Formula	System	Theory	Remark	(−1/+1) transition level below the conduction band [eV]
low-density amorphous InGaZnO₄ (4.75 g/cm³) with one O atom replaced by N	first shell of the O site before the defect is introduced: Ga at 1.82 Å, In at 2.06 and 2.11 Å	HSE06 (relaxed in HSE06)	a learned potential made the glass; not checked against measurements, and a related check on crystals missed; the RPA puts such levels lower in energy; one site in one model	0.70